Simulation summary

| formula | case | theory | remark | reacting C···H separation at the transition state [Å] | reacting H···Mo separation at the transition state [Å] | reacting C···Mo separation at the transition state [Å] |
|---|---|---|---|---|---|---|
| clean Mo(110) surface | reaction Mo(NMe2)4 → C8H23MoN4* + H* (by C-H scission; Mo(NMe2)4 = tetrakis(dimethylamido)molybdenum) at a full inhibitor layer of acetylacetone (enol) (bound by Hacac → C5H7O2* + ½ H2; 3.3 per nm²), less one molecule per cell,, surface cell area 1.54 nm² | r2SCAN+rVV10 | an unconfirmed saddle | 1.74 | 1.99 | 3.45 |